formula  symmetry  case  theory  magnetic moment [Bohr magnetons per atom]  lab value
HfTaFe4  P-3m1  -  DFT-LDA  0.80  -
L12 Ni$_{3}$Pt  -  ferromagnetic  OFR2  0.63  Ni3Pt (Cu3Au type (L1_2), ordered, Pm-3m): saturation moment per atom 0.38 μB (annealed, ordered; extrapolated to 0 K)